Computed values

According to transition-state theory on optB88-vdW//r2SCAN+rVV10, the reaction O-H* + RuO4 → O-RuO3(OH)* at a full inhibitor layer of (dimethylamino)trimethylsilane (bound by SiMe3(NMe2) + H* → SiC3H9* + C2H7N; 2.8 per nm²) on a-SiO2 with an OH site density of 4.1 sites/nm² (cell footprint 1.45 nm², gas pressure set to 10 Pa) (remark: not checked against measurements; one patch of a glass that a learned potential made; the slab has a lower form; with estimated vibrations) has a log10 of the first-order rate constant for reaction of the adsorbed species, in s⁻¹, at 250 °C of -5.7.